Calculated properties

Crystal	Case	Functional	Remark	Thermodynamic energy threshold E_thr at 0 K [eV]
gas-phase dissociative electron attachment e⁻ + SbH2(OtBu) → SbH2⁻ + OtBu	-	CCSD(T)//ωB97X-D3(BJ)	not checked against measurements	1.49
gas-phase dissociative ionization e⁻ + ScEt2(OH) → ScEt2⁺ (rearranged) + OH + 2 e⁻	-	B2GP-PLYP-D3(BJ)//ωB97X-D3(BJ)	not checked against measurements	11.01
gas-phase dissociative ionization e⁻ + SeH(NHtBu) → SeH⁺ + NHtBu + 2 e⁻	-	r2SCAN-D4//ωB97X-D3(BJ)	not checked against measurements	11.88
gas-phase dissociative electron attachment e⁻ + La(SiMe3)Cl2 → LaCl2 + SiMe3⁻	-	ωB97M-V//ωB97X-D3(BJ)	not checked against measurements	1.54
gas-phase ion-pair formation e⁻ + AlMe2(NC4H8) → AlMe2⁻ + NC4H8⁺ (rearranged) + e⁻	ligand: pyrrolidino	B2GP-PLYP-D3(BJ)//ωB97X-D3(BJ)	not checked against measurements	8.43
the gas-phase dissociative electron attachment e⁻ + Y(NH2)(OEt)2 → Y(OEt)2 + NH2⁻	-	B2GP-PLYP-D3(BJ)//ωB97X-D3(BJ)	not checked against measurements	3.32
gas-phase dissociative electron attachment e⁻ + SeH(OSiMe3) → Se(OSiMe3) + H⁻	-	PBE0-D3(BJ)//ωB97X-D3(BJ)	not checked against measurements	2.30
gas-phase ion-pair formation e⁻ + CrO2(NEtMe)2 → CrO2(NEtMe)⁻ + NEtMe⁺ (rearranged) + e⁻	-	r2SCAN-D4//ωB97X-D3(BJ)	not checked against measurements; the double hybrid and the other functionals disagree	6.26
gas-phase dissociative electron attachment e⁻ + CoH(chd) → Co(chd) + H⁻	chd: 1,3-cyclohexadiene	CCSD(T)//ωB97X-D3(BJ)	not checked against measurements; spin-contaminated; a ground state's spin is unsure	2.42
gas-phase ion-pair formation e⁻ + SbH2(NEt2) → SbH(NEt2)⁺ + H⁻ + e⁻	-	CCSD(T)//ωB97X-D3(BJ)	not checked against measurements	8.39
gas-phase dissociative electron attachment e⁻ + NbCl4(NEtMe) → NbCl4⁻ + NEtMe	-	PBE0-D3(BJ)//ωB97X-D3(BJ)	not checked against measurements	-0.13
the gas-phase dissociative ionization e⁻ + HfF(NMe2) → HfF + NMe2⁺ (rearranged) + 2 e⁻	-	PBE0-D3(BJ)//ωB97X-D3(BJ)	not checked against measurements	9.71
gas-phase dissociative ionization e⁻ + Fe(C2Me2)(CO)4 → Fe(CO)4 + MeC≡CMe⁺ + 2 e⁻	C2Me2: 2-butyne	B2GP-PLYP-D3(BJ)//ωB97X-D3(BJ)	not checked against measurements; the double hybrid and the other functionals disagree; a ground state's spin is unsure; spin-contaminated	11.82
gas-phase ion-pair formation e⁻ + Ge(NH2)(dmamp) → Ge(dmamp)⁺ + NH2⁻ + e⁻	dmamp: 1-dimethylamino-2-methyl-2-propoxo	PBE0-D3(BJ)//ωB97X-D3(BJ)	not checked against measurements	8.03
gas-phase ion-pair formation e⁻ + Zr(SiH3)(NMe2)3 → Zr(SiH3)(NMe2)2⁻ + NMe2⁺ (rearranged) + e⁻	-	ωB97M-V//ωB97X-D3(BJ)	not checked against measurements	9.23
gas-phase EI fragmentation pathway Cr(C2H4)(CO)4 + e⁻ → [Cr(CO)4]⁺ + C2H4 + 2e⁻	-	r2SCAN-D4//ωB97X-D3(BJ)	not checked against measurements; a ground state's spin is unsure	9.20
gas-phase ion-pair formation e⁻ + MgCp(NHMe) → Mg(NHMe)⁺ + Cp⁻ + e⁻	-	CCSD(T)//ωB97X-D3(BJ)	not checked against measurements	8.83
dissociative attachment Pd(NH2)(CH3COCHCOCH3) + e⁻ → Pd(NH2) + CH3COCHCOCH3⁻ in the gas phase	acac: acetylacetonato	PBE0-D3(BJ)//ωB97X-D3(BJ)	not checked against measurements	0.20
gas-phase dissociative ionization e⁻ + Si(OMe)2(OEt) → Si(OMe)2⁺ + OEt + 2 e⁻	-	CCSD(T)//ωB97X-D3(BJ)	not checked against measurements; a structure keeps a stray imaginary mode	11.43
gas-phase dissociative electron attachment e⁻ + MoO2(NH2)(iPr-amd) → MoO2(iPr-amd)⁻ + NH2	iPr-amd: N,N'-diisopropylacetamidinato	r2SCAN-D4//ωB97X-D3(BJ)	not checked against measurements	1.82
gas-phase dissociative ionization e⁻ + VHEt3 → VHEt2⁺ (rearranged) + C2H5 + 2 e⁻	-	r2SCAN-D4//ωB97X-D3(BJ)	not checked against measurements; a ground state's spin is unsure	8.53
gas-phase dissociative electron attachment e⁻ + LaH(OEt)2 → La(OEt)2 + H⁻	-	ωB97M-V//ωB97X-D3(BJ)	not checked against measurements	2.13
gas-phase dissociative electron attachment e⁻ + La(NHMe)3 → La(NHMe)2 + NHMe⁻	-	B2GP-PLYP-D3(BJ)//ωB97X-D3(BJ)	not checked against measurements	3.31
the gas-phase dissociative electron attachment e⁻ + Y(iPr)Cl2 → YCl2⁻ + iPr	-	B2GP-PLYP-D3(BJ)//ωB97X-D3(BJ)	not checked against measurements	1.02
the gas-phase dissociative ionization e⁻ + NbF5(thf) → NbF5 + THF⁺ + 2 e⁻	thf: tetrahydrofuran	r2SCAN-D4//ωB97X-D3(BJ)	not checked against measurements	10.05
gas-phase dissociative ionization e⁻ + BCl(NMe2) → BCl + NMe2⁺ (rearranged) + 2 e⁻	-	CCSD(T)//ωB97X-D3(BJ)	not checked against measurements	9.30
gas-phase dissociative ionization e⁻ + TaCl4(hfac) → TaCl3(hfac)⁺ + Cl + 2 e⁻	hfac: hexafluoroacetylacetonato	ωB97M-V//ωB97X-D3(BJ)	not checked against measurements	10.73
the gas-phase dissociative ionization e⁻ + Cr(C6H6)(CO)2 → Cr(CO)2⁺ + C6H6 + 2 e⁻	-	ωB97M-V//ωB97X-D3(BJ)	not checked against measurements; a ground state's spin is unsure	7.35
the gas-phase dissociative ionization e⁻ + Ti(CH2Ph)Cl3 → Ti(CH2Ph)Cl2⁺ (rearranged) + Cl + 2 e⁻	-	B2GP-PLYP-D3(BJ)//ωB97X-D3(BJ)	not checked against measurements	10.43
gas-phase ion-pair formation e⁻ + FeCpCl → FeCp⁺ + Cl⁻ + e⁻	-	CCSD(T)//ωB97X-D3(BJ)	not checked against measurements	7.95
the gas-phase dissociative ionization e⁻ + Pt(MeCp)Me2(NH2) → Pt(MeCp)Me2 + NH2⁺ + 2 e⁻	-	B2GP-PLYP-D3(BJ)//ωB97X-D3(BJ)	not checked against measurements	13.28
gas-phase ion-pair formation e⁻ + CrO2(OH)(OiPr) → CrO2(OH)⁻ + OiPr⁺ (rearranged) + e⁻	-	PBE0-D3(BJ)//ωB97X-D3(BJ)	not checked against measurements; the double hybrid and the other functionals disagree	5.94